* titanium tantalum niobium carbide TiTa3Nb2C3 (No. 156): DFT-HSE06 calculated band gap E_g 0.0 eV
* Ba3Sr3AsP2Br3 (No. 8): DFT-HSE06 calculated band gap E_g 2.1 eV